Simulation summary

Compound; Space group; System; Method; Remark; Surface energy [J/m²]
LaIn2Br5; Pnma; (101) surface; DFT-r2SCAN; -; 0.1
Zn₄MnSe₅ (114̄); Cm; -; DFT-r2SCAN; -; 0.4
W₂N₃ (ditungsten trinitride); Cm; (112̄) surface; DFT-r2SCAN; -; 2.3
Ti₅CuSb₂ (001); I4/mcm; -; DFT-r2SCAN; -; 1.5
Co2Sc2O3Se2; Immm; (107) surface; DFT-r2SCAN; -; 0.7
TeBr (101̄); C2/m; -; r2SCAN+rVV10; -; 0.2
YAlSe₃ (201̄); Pm; -; r2SCAN+rVV10; may be polar; 0.4
LiMgAlH6; P321; (11-20) surface; DFT-r2SCAN; -; 0.6
KInSe₂ (102); I4̄2d; -; DFT-r2SCAN; -; 0.4
Ca₃N₂ (calcium nitride); Ia3̄; (211) surface; DFT-r2SCAN; may be polar; 1.1
Zr₂Co₂Zn (112); Immm; -; DFT-r2SCAN; -; 1.9
hexagonal zinc metatitanate (0001); -; -; r2SCAN+U+rVV10; -; 0.9
wurtzite cadmium selenide (213̄0); -; -; r2SCAN+rVV10; -; 0.4
CoGaGe (201); Pnma; spin-paired calculation; DFT-r2SCAN; -; 1.1
BeZnSi2P4; I-4; (211) surface; r2SCAN+rVV10; -; 1.3
Fe₅AlSi₄ (013); P2₁2₁2₁; -; DFT-r2SCAN; -; 2.1